Compound, Space group, Case, Theory, Remark, Surface energy γ [J m-2]
tetragonal SrInP (strontium indium phosphide), P4/nmm, "(100) slab, 10.7 Å thick layer", vdW-DF-C09, doubtful: it includes the strain energy of another functional's geometry, 0.95
hexagonal intermetallic Ag2PdSn, P-6m2, "(11-20) slab, 9.0 Å thick layer", DFT (PBEsol), -, 0.69
tetragonal AgBiSTe, P4/nmm, "(100) slab, 9.4 Å thick layer", HSE06 hybrid DFT, doubtful: it includes the strain energy of another functional's geometry, 0.05
Mg2LaAu4Zn, R-3m, "(11-20) surface, 4.5 Å film", r2SCAN+D3(BJ)-ATM, doubtful: it includes the strain energy of another functional's geometry, 1.06
Sc3NiZn2, P4/mmm, "(110) surface, 4.6 Å film", HISS, doubtful: it includes the strain energy of another functional's geometry, 1.42
tetragonal CaZn2Si2 (calcium zinc silicide), I4/mmm, "(100) slab, 8.3 Å thick layer", r2SCAN meta-GGA, -, 0.93
cubic intermetallic Ti3Ru, Fm-3m, "(110) slab, 6.6 Å thick layer", r2SCAN meta-GGA, -, 2.13
orthorhombic intermetallic W7Ag, Cmmm, "(010) slab, 6.6 Å thick layer", EAM (force field), -, 2.29
Hf5Ru4Co, P4/mmm, "(101) surface, 6.3 Å film", HSE06 hybrid DFT, doubtful: it includes the strain energy of another functional's geometry, 2.78
monoclinic intermetallic La8AuZn2, C2/m, "(110) slab, 10.0 Å thick layer", r2SCAN meta-GGA, -, 0.87
Fe5Si, P-3m1, "(10-10) surface, 10.2 Å film", MACE-MPA-0 (machine-learned potential), -, 2.59
rock salt CrN, Fm-3m, "(001) slab, 18.2 Å thick layer", r2SCAN+rVV10, not the ground state; doubtful: it includes the strain energy of another functional's geometry, 1.86
L12 Pd3Ag, -, "(111) slab, 4.5 Å thick layer", DFT (PBEsol), -, 1.52
MnOF2, P21/c, "(010) surface, 9.8 Å film", HSE06 hybrid DFT, doubtful: it includes the strain energy of another functional's geometry, 0.33
hexagonal Zr2Ge (zirconium germanide), P-62m, "(10-10) slab, 6.4 Å thick layer", HSE06 hybrid DFT, doubtful: it includes the strain energy of another functional's geometry, 2.13
In4S3Se3, C2, "(100) surface, 14.7 Å film", r2SCAN meta-GGA, -, 0.39